Calculated properties

| crystal | symmetry | system | functional | mean outward shift of the defect site's first shell of neighbours [Å] | largest shift of a host atom [Å] |
|---|---|---|---|---|---|
| GaY2N3 | P3m1 | neutral yttrium on the gallium site (site 2 of 2), simulation box of 36 atoms | PBEsol | 0.217 | 0.278 |
| GaBBi2 | P3m1 | neutral Ga vacancy, 36-atom cell | PBE | -0.347 | 0.425 |
| Ge5SiN8 | I-4 | neutral Ge vacancy (site 1 of 2), 28-atom cell | PBE | 0.048 | 0.146 |
| ordered Ge0.375Si0.625 | Cm | neutral silicon vacancy (site 5 of 5), simulation box of 32 atoms | LDA | -0.113 | 0.389 |
| gallium phosphide (GaP) | - | neutral phosphorus vacancy, simulation box of 32 atoms | PBEsol | -0.193 | 0.193 |
| SnSi5C6 | P31m | neutral carbon vacancy (site 2 of 3), simulation box of 36 atoms | r²SCAN | 0.025 | 0.031 |
| KFeSe2 | C2/c | neutral Fe vacancy, 32-atom cell | r²SCAN | -0.143 | 0.695 |
| Cd6S3Se2Te | Cm | neutral sulfur on the selenium site (site 2 of 2), simulation box of 36 atoms | PBEsol | -0.085 | 0.099 |